At the G0W0@ωB97X-D3(BJ)//ωB97X-D3(BJ) level, gaseous InCl3(OH2) (name: aquatrichloroindium) (remark: not checked against measurements) shows an ionisation energy of occupied level 8, counted from the highest, degenerate levels grouped of 21.3 eV, an ionisation energy of occupied level 9, counted from the highest, degenerate levels grouped of 24.0 eV, an ionisation energy of occupied level 10, counted from the highest, degenerate levels grouped of 24.7 eV, an ionisation energy of occupied level 11, counted from the highest, degenerate levels grouped of 25.9 eV, an ionisation energy of occupied level 12, counted from the highest, degenerate levels grouped of 26.2 eV and an ionisation energy of occupied level 13, counted from the highest, degenerate levels grouped of 34.9 eV.

At the G0W0@ωB97X-D3(BJ)//ωB97X-D3(BJ) level, gaseous TeH(CF3) (name: hydrido(trifluoromethyl)tellurium) (remark: not checked against measurements) shows an ionisation energy of occupied level 8, counted from the highest, degenerate levels grouped of 20.3 eV, an ionisation energy of occupied level 9, counted from the highest, degenerate levels grouped of 21.6 eV, an ionisation energy of occupied level 10, counted from the highest, degenerate levels grouped of 23.5 eV, an ionisation energy of occupied level 11, counted from the highest, degenerate levels grouped of 38.3 eV and an ionisation energy of occupied level 12, counted from the highest, degenerate levels grouped of 40.9 eV.